Simulation summary

Crystal	Symmetry	Method	Mean distance from Ga to its 10 nearest neighbours [Å]
orthorhombic La$_3$Rh$_2$InGa$_2$	Amm2, orthorhombic	PBEsol	3.116